PBE0-D3(BJ) on r2SCAN+rVV10 geometries gives the reaction Y-O + H2O → Y-OH + H-O of one molecule with one Y-O bond in amorphous Y2Si2O7 (at one 2.39 Å bond picked for a low transition state, with the attacked Y bonded to 8 O, and the leaving O to 1 Si and 2 Y at angles of 92° and 112° to the bond) (remark: the same calculation in r2SCAN+rVV10 missed its lab check on reaction energies; a learned potential made the glass; other bonds change too; the search is unsure in glasses with a metal; the molecule falls apart with no barrier) an overall reaction energy from the free gas molecule and guest-free glass to the product (negative if downhill) of -1.28 eV.

optB88-vdW//rev-vdW-DF2 predicts that the formation of Al* and CH3CH(CH2)CH3* from Al(CH3CH(CH2)CH3)* over the Al-terminated (110) facet of Al3Ti (remark: this method puts whole depositions too far uphill) has a ΔE_rxn (species adsorbed separately) of 0.50 eV.